DFT results

Calculations on HF with added CF₃CO₂H (20000 Pa, 120 °C) with B3LYP-D3(BJ) (remark: the pressure is the additive's, beside 1,000 Pa of HF) yield a saddle-point energy with the helper on the nitride surface of -0.46 eV and an E(TS) on oxide with the co-reactant of 0.26 eV.